HSE12s run on Ca2MgPt4Sn3 (space group P-4m2) finished: DOS within ~0.4 eV of EF = 0.420 states/eV per atom
DFT-r2SCAN run on Ba3Ga4Si2 (space group C2/m), neutral native silicon interstitial, 27-atom supercell finished: DOS within ~0.4 eV of EF = 0.384 states/eV per atom
HSE12s run on Hf4InN3 (space group P63/mmc), phosphorus replacing nitrogen (site 2 of 2), 1 out of 18 finished: DOS within ~0.4 eV of EF = 0.205 states/eV per atom
DFT (LDA) run on MnFe3Si8 (space group P4/mmm) finished: DOS within ~0.4 eV of EF = 0.466 states/eV per atom, maximum atom-resolved spin moment = 0.000 μ_B, spin polarisation of the electronic states near the Fermi level = -2.47 %
r²SCAN+rVV10 run on Y2RhPd (space group P4/mmm) finished: DOS within ~0.4 eV of EF = 0.527 states/eV per atom
DFT-PBEsol run on La4Cu3S4O4 (space group Fmm2), neutral vacant oxygen site (site 2 of 2), 30-atom supercell (remark: doubtful: it relaxed to a cell whose proportions differ from the given one's by over 8%) finished: DOS within ~0.4 eV of EF = 0.011 states/eV per atom
DFT-PBEsol run on TaNbMoAl9 (space group Cm), neutral Ta-on-Al antisite (next to 8 Al, 3 Mo and 1 Ta), 36-atom cell finished: DOS within ~0.4 eV of EF = 0.351 states/eV per atom, total spin moment per cell = 0.000 μ_B, maximum atom-resolved spin moment = 0.000 μ_B
HSE03 run on PdBiSe (space group P213) finished: DOS within ~0.4 eV of EF = 0.355 states/eV per atom
DFT-r2SCAN run on Nb2RuIr9 (space group P4/mmm), neutral vacant ruthenium site, 48-atom supercell finished: DOS within ~0.4 eV of EF = 0.655 states/eV per atom
DFT-PBEsol run on Cr3B2 (space group P4/mbm), neutral Cr-on-B antisite, 30-atom cell finished: DOS within ~0.4 eV of EF = 0.748 states/eV per atom
DFT-r2SCAN run on HfTiInAl (space group P4mm), zirconium replacing hafnium, 1 out of 8 finished: DOS within ~0.4 eV of EF = 0.695 states/eV per atom
DFT-HSE06 run on Ni4Ag5 (space group I4/mmm) finished: DOS within ~0.4 eV of EF = 0.295 states/eV per atom, spin polarisation of the electronic states near the Fermi level = -25.72 %, maximum atom-resolved spin moment = 0.809 μ_B
DFT-HSE06 run on Ag3Al5 (space group P3m1), zinc replacing silver (site 2 of 6), doped with 5.56% zinc (remark: doubtful: the k-mesh, or the interpolation on it, may be too coarse) finished: DOS within ~0.4 eV of EF = 0.311 states/eV per atom
BEEF-vdW run on Sc3AlO (space group Pm-3m), germanium replacing aluminum, 1 out of 8 finished: DOS within ~0.4 eV of EF = 0.701 states/eV per atom
DFT-HSE06 run on Sr2TiRuO6 (space group Fm-3m), Bi substituting for Ru, 1 in 4 finished: DOS within ~0.4 eV of EF = 0.007 states/eV per atom, total spin moment per cell = 7 μ_B, maximum atom-resolved spin moment = 1.649 μ_B
DFT-PBEsol run on Ag2Cu3In (space group P3m1), Zn substituting for Ag (site 3 of 4), 1 in 16 finished: DOS within ~0.4 eV of EF = 0.313 states/eV per atom
DFT-PBEsol run on TaNbSi (space group Fmmm), molybdenum replacing tantalum, 1 out of 12 finished: DOS within ~0.4 eV of EF = 0.667 states/eV per atom
DFT-r2SCAN run on VSiC2 (space group P3m1) finished: DOS within ~0.4 eV of EF = 0.355 states/eV per atom
optPBE-vdW run on TaNi6Ga (space group P4/mmm), neutral nickel on the gallium site, 32-atom supercell finished: DOS within ~0.4 eV of EF = 0.761 states/eV per atom, spin polarisation of the electronic states near the Fermi level = -3.97 %, total spin moment per cell = 0.384 μ_B, maximum atom-resolved spin moment = 0.218 μ_B
r²SCAN+rVV10 run on TaSn2SSe5 (space group P3m1) finished: DOS within ~0.4 eV of EF = 0.233 states/eV per atom
r²SCAN-L run on Pt3In (space group C2/m) finished: DOS within ~0.4 eV of EF = 0.606 states/eV per atom
r²SCAN+rVV10 run on 1T-NbTe2 finished: DOS within ~0.4 eV of EF = 0.560 states/eV per atom
r²SCAN+SOC run on Mo4Ni3 (space group Cmmm), lead replacing molybdenum (15-fold site), 1 out of 16 finished: DOS within ~0.4 eV of EF = 1.077 states/eV per atom
DFT-PBEsol run on KB6 (space group Pm-3m), S substituting for B, 1 in 24 finished: DOS within ~0.4 eV of EF = 0.116 states/eV per atom